Q: What does hybrid DFT (HSE06) give for SnIrTiNa [F-43m]?
A: The calculated band gap E_g is 1.7 eV.